Simulation summary

Task: estimate the PBEsol result for CuAu-I ordered InGaAs2 (P-4m2) (+2% uniaxial strain along [001]).
Answer: E_strain 1.909 meV/atom and stress along the uniaxial loading direction (positive for tension) 1.266 GPa

Q: What does rVV10 give for ordered ScSi0.5Ge0.5Se3 (#146)?
A: The bulk modulus K is 33 GPa.